DFT results

PdAgCuS4 (space group Imma), at 1.5 GPa
functional: DFT-r2SCAN
longest distance from Ag to its first shell of neighbours: 2.472 Å
change in volume: -1.851 %

CsAgAu₂Se₂ (space group C2/m), (001) biaxial strain, ε = -0.8%
functional: DFT-HSE06
longest distance from Ag to its first shell of neighbours: 2.532 Å
strain normal to the (001) plane: 1.352 %

RbAg₃I₆ (space group Cmmm)
functional: DFT-r2SCAN
longest distance from Ag to its first shell of neighbours: 3.109 Å

Au₈Ag₃ (space group C2/m), (001) biaxial strain, ε = -3%
functional: DFT-r2SCAN
longest distance from Ag to its first shell of neighbours: 3.048 Å
strain normal to the (001) plane: 4.992 %

Ba₃Ag₃AuIn₂ (space group Cm), (100) biaxial strain, ε = -0.5%
functional: DFT-r2SCAN
longest distance from Ag to its first shell of neighbours: 3.640 Å
strain normal to the (100) plane: 0.523 %

ordered AgAl₀.₇₅Ga₀.₂₅Te₂ (space group Cm), -4.5% uniaxial deformation along [001]
functional: DFT-r2SCAN
longest distance from Ag to its first shell of neighbours: 2.829 Å
mean transverse strain: 1.496 %

NbAu₆Ag (space group C2/m), -3.6% uniaxial deformation along [001]
functional: DFT-r2SCAN
longest distance from Ag to its first shell of neighbours: 2.951 Å
mean transverse strain: 1.616 %

CuAg3Mo2Te8 (space group F222)
functional: r2SCAN+rVV10
longest distance from Ag to its first shell of neighbours: 3.040 Å